Calculated properties

Crystal & Symmetry & System & Functional & Remark & Result \\
\hline
AgPS & #62 & -1.2% biaxial strain in the (001) plane & PBEsol+D3(BJ) & doubtful: the gap is so narrow that the bands may be crossed or inverted & calculated smallest valence-to-conduction band gap at the same k-point 0.250 eV \\
Mg₂GaBiO₆ & #146 & -1.5% biaxial strain in the (10-10) plane & PBEsol & - & lowest optical phonon frequency at Γ (imaginary shown as negative) 177.0 cm^-1; average ε∞ 5.161; long-wavelength refractive index n∞ averaged over polarisation directions 2.272 \\
GaGeSb & #166 & - & LDA & - & lowest optical phonon frequency at Γ (imaginary shown as negative) 42.80 cm^-1 \\
3R-NbSe2 & R3m & +1% biaxial strain in the (0001) plane & HSE12s & - & density of states within about 0.2 eV of the Fermi energy 0.804 states/eV per atom; ⟨vF⟩ 2.653 10⁵ m/s \\
Rb₂KTeH & #123 & +3% uniaxial strain along [100] & SG4 & - & calculated smallest valence-to-conduction band gap at the same k-point 2.489 eV \\
MgZnTh₂N₄ & #25 & - & HSE06 & - & formation energy from the elements -1.10 eV per atom \\
HfPtS₄ & #164 & - & rVV10 & - & volume 21.1 Å3/atom \\
Nb₅W₃ & #123 & - & PBEsol & - & density of states within about 0.2 eV of the Fermi energy 0.839 states/eV per atom; polycrystalline shear modulus in the Voigt-Reuss-Hill approximation 64.65 GPa; VRH Young's modulus 177.2 GPa; C11 366.2 GPa; C12 161.2 GPa; C13 161.7 GPa \\
AgLa₂Zn₃Al₄ & #115 & - & r²SCAN & - & volume 20.3 Å3/atom \\
Pt3TeS2Se3 & Cm & -3% uniaxial strain along [010], other dimensions held & r2SCAN+D3(BJ) & - & lowest optical phonon frequency at Γ (imaginary shown as negative) 70.67 cm^-1 \\
ScAlN2 & Pmc21 & +1.5% uniaxial strain along [010], other dimensions held & LDA & - & calculated smallest valence-to-conduction band gap at the same k-point 2.211 eV \\
MgAl₂Te₄ & #125 & - & r²SCAN & - & hole effective mass (harmonic mean over directions) 0.445 m_e \\
PtAgCu₂ & #65 & - & HISS & - & volume 14.0 Å3/atom \\
MgZn₄SSe₄ & #160 & - & PET-OMat-S (machine-learned potential) & - & lowest optical phonon frequency at Γ (imaginary shown as negative) 34.91 cm^-1 \\
Ca₃Mg₂Cu₂As₄ & #164 & - & HISS & - & volume 21.4 Å3/atom \\
NbAu₄ & #87 & -2.4% uniaxial strain along [001] & PET-OMat-S (machine-learned potential) & without LO-TO splitting & top zone-centre optical mode 154 cm^-1 \\